DFT results

| Formula | Symmetry | System | Functional | Remark | Mean Fermi speed [10⁵ m/s] |
|---|---|---|---|---|---|
| CuAlO₂ (copper aluminum oxide) | #99 | - | DFT-LDA | - | 1.796 |
| δ-tungsten mononitride | - | +2% isotropic strain within the (0001) plane | r²SCAN | - | 7.057 |
| CdAl | #166 | - | r²SCAN | doubtful | 15.65 |
| ordered Hf₀.₅Zr₀.₅N | #187 | - | revPBE | doubtful | 4.599 |
| rock-salt cadmium selenide | - | +3.6% strain along the [111] axis, no transverse cell relaxation | LDA (VWN) | - | 4.352 |
| Al2SbBi | P4mm | - | PBE+D3(BJ) | doubtful | 4.541 |
| HfN (hafnium nitride) | #194 | - | AM05 | doubtful | 5.123 |
| PdPt₂ | #164 | - | GGA-PBEsol | - | 3.558 |